r2SCAN + spin-orbit coupling gives strontium calcium zinc fluoride (SrCaZnF$_{6}$) in P-31c a r2SCAN gap with the coupling of 6.08 eV.
r2SCAN + spin-orbit coupling predicts that CaCTeO5 in Pbca has a r2SCAN gap with the coupling of 4.45 eV.
r2SCAN + spin-orbit coupling predicts that silver sulfide (AgS$_{2}$) in Cc has a r2SCAN gap with the coupling of 1.80 eV.
r2SCAN + spin-orbit coupling predicts that lanthanum scandium selenide (La$_{3}$ScSe$_{6}$) in Pnnm has a r2SCAN gap with the coupling of 0.52 eV.
r2SCAN + spin-orbit coupling predicts that strontium zirconium nitride (SrZrN$_{2}$) in I4$_{1}$/amd has a r2SCAN gap with the coupling of 0.20 eV.
r2SCAN + spin-orbit coupling gives Ca3La2N4 in C2/m a r2SCAN gap with the coupling of 0.09 eV.
r2SCAN + spin-orbit coupling predicts that potassium thorium vanadium oxide (KTh$_{2}$V$_{3}$O$_{12}$) in C2/c has a r2SCAN gap with the coupling of 3.73 eV.
r2SCAN + spin-orbit coupling gives Cs$_{2}$SrP$_{4}$O$_{12}$ in I-4 a r2SCAN gap with the coupling of 6.43 eV.
r2SCAN + spin-orbit coupling gives K$_{6}$H$_{4}$S in Cmcm a r2SCAN gap with the coupling of 2.87 eV.
r2SCAN + spin-orbit coupling gives FrSbS2 in C2/c a r2SCAN gap with the coupling of 2.06 eV.
r2SCAN + spin-orbit coupling gives barium zirconium telluride (Ba$_{2}$ZrTe$_{4}$) in P2$_{1}$/m a r2SCAN gap with the coupling of 1.59 eV.
r2SCAN + spin-orbit coupling gives lanthanum platinum oxide (La$_{2}$PtO$_{2}$) in I4/mmm a r2SCAN gap with the coupling of 1.11 eV.
r2SCAN + spin-orbit coupling predicts that bismuth magnesium zirconium oxide (Bi$_{2}$MgZrO$_{6}$) in R3 has a r2SCAN gap with the coupling of 3.09 eV.
r2SCAN + spin-orbit coupling predicts that CaPb(CO$_{3}$)$_{2}$ in R-3 has a r2SCAN gap with the coupling of 4.05 eV.
r2SCAN + spin-orbit coupling predicts that barium platinum rhenium oxide (Ba$_{4}$PtRe$_{2}$O$_{12}$) in C2/m has a r2SCAN gap with the coupling of 0.84 eV.
r2SCAN + spin-orbit coupling predicts that potassium sodium selenide (KNaSe$_{5}$) in Cm has a r2SCAN gap with the coupling of 0.75 eV.
r2SCAN + spin-orbit coupling gives Si$_{2}$C$_{3}$H$_{6}$Cl$_{4}$ in P-1 a r2SCAN gap with the coupling of 5.81 eV.
r2SCAN + spin-orbit coupling gives NaMg$_{2}$(SeO$_{3}$)$_{2}$(OH) in Pnma a r2SCAN gap with the coupling of 5.06 eV.
r2SCAN + spin-orbit coupling predicts that SrCd2ZnF8 in P-1 has a r2SCAN gap with the coupling of 4.24 eV.
r2SCAN + spin-orbit coupling gives KVO$_{2}$F$_{2}$ in P2$_{1}$/m a r2SCAN gap with the coupling of 2.36 eV.
r2SCAN + spin-orbit coupling gives CdSO₄·H₂O in No. 14 a r2SCAN gap with the coupling of 4.39 eV.
r2SCAN + spin-orbit coupling gives C$_{24}$H$_{26}$Cd$_{2}$N$_{4}$O$_{10}$ in P-1 a r2SCAN gap with the coupling of 3.81 eV.
r2SCAN + spin-orbit coupling gives AgGeNbO$_{5}$ in C2/c a r2SCAN gap with the coupling of 2.05 eV.
r2SCAN + spin-orbit coupling gives thallium bismuth magnesium oxide (TlBiMg$_{2}$O$_{6}$) in R3 a r2SCAN gap with the coupling of 1.21 eV.
r2SCAN + spin-orbit coupling gives lithium lanthanum vanadium oxide (LiLa$_{2}$VO$_{6}$) in P-1 a r2SCAN gap with the coupling of 3.31 eV.
r2SCAN + spin-orbit coupling predicts that strontium lanthanum rhodium oxide (Sr$_{3}$LaRhO$_{6}$) in R-3c has a r2SCAN gap with the coupling of 2.30 eV.
r2SCAN + spin-orbit coupling predicts that ordered TlI$_{0.8}$Br$_{0.2}$ in Immm has a r2SCAN gap with the coupling of 1.95 eV.
r2SCAN + spin-orbit coupling predicts that Sn(BF4)F in Cc has a r2SCAN gap with the coupling of 5.07 eV.
r2SCAN + spin-orbit coupling predicts that Ca$_{3}$SiP$_{4}$ in Pnma has a r2SCAN gap with the coupling of 1.53 eV.
r2SCAN + spin-orbit coupling gives Tl$_{6}$TeO$_{6}$ in R-3 a r2SCAN gap with the coupling of 2.03 eV.
r2SCAN + spin-orbit coupling gives potassium zinc tin oxide (K$_{2}$ZnSnO$_{4}$) in I-4 a r2SCAN gap with the coupling of 2.35 eV.
r2SCAN + spin-orbit coupling gives Li$_{2}$MgGeBr$_{6}$ in R3 a r2SCAN gap with the coupling of 3.56 eV.